First-principles data

- w-aluminum nitride, hafnium–hydrogen complex (Hf_{Al}–H_{i}), charge +1, spin 1/2, about Cs symmetry, nucleus: N with 4 Al at 1.89 to 1.90 Å, 2.29 Å from the atom with the most spin: r2SCAN on HSE06 geometries (remark: this charge is never the stable one) quadrupole coupling eQVzz/h of ¹⁴N -0.10 MHz, net spin on the atom (in its Voronoi cell) 0.068 electrons